Calculated properties

Cs₂SrB₃CN₂ (C2, No. 5); r2SCAN+rVV10 (remark: the magnetic order is undecided); largest atomic moment: 0.06 μB; magnetisation: 0.03 T; size of the spin polarisation at Fermi level: 19 %